DFT results

[HSE06 hybrid DFT] La2Pt6Pd2P (space group Cm), neutral Pt vacancy (6-fold site), 33-atom cell, from the pure elements (remark: doubtful: it includes the strain energy of another functional's geometry): formation energy = 1.3 eV
[r2SCAN meta-GGA] Sc₂RuZn₂(101) (space group #139), 9.4 Å film: surface energy = 1.8 J/m²
[HSE06 hybrid DFT] ZrPdAl5 (space group P4/mmm), Zn substituting for Al (11-fold site), 1 in 20: substitution energy = -0.1 eV
[r2SCAN meta-GGA] GaB₂P₂Sb(11-20) (space group #156), 5.4 Å film: mean distance to the nearest neighbour = 2.023 Å, distance between the film's outermost nuclei = 4.358 Å, shortest distance between two atoms = 1.799 Å